Formula & Space group & System & Functional & Result & experiment \\
\hline
1T-PtTe$_2$ & - & - & r2SCAN+rVV10 & mean density of states in a window of roughly ±0.2 eV centred on E$_F$ 0.388 states/eV per atom & - \\
AgZn & R$\bar{3}$m, No. 166 & with the lattice vectors of CuZn & PBE+D4 & mean density of states in a window of roughly ±0.2 eV centred on E$_F$ 0.236 states/eV per atom; average Fermi velocity 12.91 10⁵ m/s & - \\
L12 PtNi3 & Pm-3m & on the lattice of PtCu3 & PW91 & mean density of states in a window of roughly ±0.2 eV centred on E$_F$ 1.658 states/eV per atom; average Fermi velocity 2.497 10⁵ m/s; spin polarization P close to the Fermi level -66.44 %; maximum local spin moment 0.726 Bohr magnetons & - \\
In$_3$Ni$_2$ & P$\bar{3}$m1, No. 164 & - & DFT-PBE & mean density of states in a window of roughly ±0.2 eV centred on E$_F$ 0.369 states/eV per atom & - \\
RuRhPtNi & Pmmm & - & DFT-PBEsol & mean density of states in a window of roughly ±0.2 eV centred on E$_F$ 1.657 states/eV per atom; average Fermi velocity 2.906 10⁵ m/s; spin polarization P close to the Fermi level -7.96 %; maximum local spin moment 0.336 Bohr magnetons & - \\
LiYTa & P63/mmc & - & DFT-r2SCAN & mean density of states in a window of roughly ±0.2 eV centred on E$_F$ 1.117 states/eV per atom & - \\
alpha′-CoFe & - & - & DFT (LDA) & mean density of states in a window of roughly ±0.2 eV centred on E$_F$ 0.865 states/eV per atom; average Fermi velocity 3.300 10⁵ m/s; spin polarization P close to the Fermi level -63.21 %; maximum local spin moment 2.585 Bohr magnetons & ordered moment = 3 μB (CuZn type, for Fe, ordered state) \\
As$_2$Cl$_2$MoTa & Cm, No. 8 & - & PBE+D3(BJ) & mean density of states in a window of roughly ±0.2 eV centred on E$_F$ 0.490 states/eV per atom & - \\